Computed values

compound & system & functional & remark & ⁶⁹Ga isotropic hyperfine coupling [MHz] & dipolar hyperfine coupling T(⁶⁹Ga) (A∥ = A_iso + 2T) [MHz] \\
\hline
wurtzite GaN & Ni(Ga) defect, charge 0, spin 3/2, about C3v symmetry, nucleus: Ga with 4 N at 1.94 to 1.95 Å, 3.18 Å from the atom with the most spin, mean of 6 alike & DD-PBE0 on HSE06 geometries & the isotropic part lacks core polarization & -1.95 & 0.94 \\